Calculated properties

Crystal  Space group  Case  Method  Remark  Formation energy [eV]
TaNbAgS4  -  neutral Ag-on-Nb antisite defect in a sheet, 28-atom cell, from the pure elements  optB86b-vdW  doubtful: it includes the strain energy of another functional's geometry  4.54
Ag3Al5  P2/m  neutral Al-on-Ag antisite (next to 5 Ag and 7 Al), 32-atom cell, Ag-rich  DFT (r2SCAN)  -  0.27